{"formula": "triclinic CsPuBr2Cl6", "sg": "P-1", "xc": "r2SCAN+rVV10", "effective mass of holes in a direction inclined at 18° to [1−11] [m_0]": 2.7, "effective mass of holes in a direction inclined at 29° to [1−1−1] [m_0]": 7.3, "effective mass of holes in a direction inclined at 15° to [110] [m_0]": 20}
{"formula": "C18H14FNO3S", "sg": "P-1", "xc": "r2SCAN+rVV10", "electron effective mass m* [m_0]": 8.30}